DFT results

When In2CdSiO6 (space group R3, #146) (R3-ordered, unlike-pair fraction 65%) is calculated with SevenNet-0 (machine-learned potential), the V/N is 11.5 A^3/atom.